Crystal; Space group; Case; Functional; Remark; Surface energy [J/m2]
AgInS2; P3m1; (11-20) surface, 8.2 Å film; LDA; doubtful: it includes the strain energy of another functional's geometry; 0.32